DFT results

Within BEEF-vdW on rev-vdW-DF2 geometries, an ordered monolayer of the carboxylic acid C12H24O3 (R-COOH → RCOO* + H*, R = 11-hydroxyundecyl, H* on a surface anion) on clean monoclinic HfO2(-111) (remark: this kind of calculation missed its lab check) is found to have a molecular surface concentration (2.29 or 4.58, whichever has the lower energy per molecule) of 2.29 molecules/nm².

Within BEEF-vdW on rev-vdW-DF2 geometries, an ordered monolayer of the amine C6H7N (R-NH2 → RNH2*, R = phenyl) on unmodified copper (111) (remark: this kind of calculation missed its lab check; at one density or more, not every molecule is bonded to the surface) is found to have a coverage Γ of lowest E per molecule (tested at 3.64, 4.55 and 5.21) of 3.64 molecules/nm².